Computed values

Ru [Fm-3m]
functional: DFT-PBE
mean distance to the nearest neighbour: 2.694 Å
lattice constant a: 3.809 Å
mean distance from the Ru site to its 12 nearest neighbours: 2.694 Å